AlIrCl6 [C2], gap: HSE06; the Bethe-Salpeter equation (on r²SCAN's bands); BSE-calculated electron–hole binding energy of the lowest-lying spin-singlet exciton 1.999 eV; energy of the first bright exciton relative to the lowest singlet exciton 1496 meV; energy difference ΔE between the first non-dark singlet state and the lowest singlet state 609 meV; total oscillator strength of the lowest bright exciton 0.30 per nm³; lowest bright exciton oscillator strength for optimally polarised light 0.4 per nm³; ΔEST 405.0 meV
Ta3Te2 [I4/mmm], (001) surface; RPBE; ΔE_S (RPBE) 1.24 eV
Li2PbTe2 [P-3m1]; DFT (r2SCAN); theoretical density 5.60 g/cm^3; energy relative to competing phases 23 meV per atom; E_coh 3.00 eV atom⁻¹
LiGe4Se [P-3m1]; r²SCAN+rVV10; heat of formation -0.36 eV atom⁻¹
TiTa2N2 [R-3m]; DFT (r2SCAN); theoretical density 12.32 g/cm^3; energy relative to competing phases 54 meV per atom; E_coh 7.38 eV atom⁻¹; N(EF) 0.42 per eV per atom
Sm5Ag2Sb [I4/mcm]; r²SCAN+rVV10; G-modulus 22 GPa; Young's modulus E 58 GPa
BiSb3O6 [P4332]; r²SCAN+rVV10; heat of formation -1.42 eV atom⁻¹
IrSi2 [C2/m]; DFT (PBEsol); theoretical density 9.37 g/cm^3; energy relative to competing phases 23 meV per atom; N(EF) 0.14 per eV per atom
Ag4Ir4O13 [F-43m]; DFT (r2SCAN); theoretical density 9.15 g/cm^3; energy relative to competing phases 54 meV per atom; E_coh 4.23 eV atom⁻¹; N(EF) 0.55 per eV per atom
RbNaSr2Ru6As6 [P4mm]; r²SCAN+rVV10; compression modulus 51 GPa
HfAl4C4 [P-3m1]; DFT (r2SCAN); compression modulus 188 GPa
ordered Mg0.8Cd0.2O [I4/m]; DFT (r2SCAN); magnetic moment 0.00 Bohr magnetons per atom
AlSi29C29N [P31m]; DFT (r2SCAN); atomic volume 10.3 Å³/atom
LiMg7V15PO32 [P1]; r²SCAN+U; magnetic moment 0.05 Bohr magnetons per atom
KGdHfO4 [Pbcm]; DFT (r2SCAN) (remark: the magnetic order is undecided); maximum local moment m_max 6.82 Bohr magnetons; saturation magnetisation μ_0M_s 0.00 T; energy gain of the FM state over the most stable alternative spin configuration -2 meV per magnetic atom
CuGaAlO3(OH) [Pmn21]; r²SCAN+D4; heat of formation -2.02 eV atom⁻¹